DFT results

Calculations on the gas-phase reaction of CuCl with NH3 giving the oxidative-addition product CuH(NH2)Cl with ωB97X-D3(BJ) (remark: a species has a lower, rearranged form; a species is a high-lying triplet, not what would really form) yield a Cu Hirshfeld charge (product) of 0.46 e.

With ωB97X-D3(BJ), we obtain for the gas-phase reaction of CuCl with HI giving the oxidative-addition product CuHClI (remark: a species has a lower, rearranged form; a species is a high-lying triplet, not what would really form) a Cu Hirshfeld charge (product) of 0.41 e.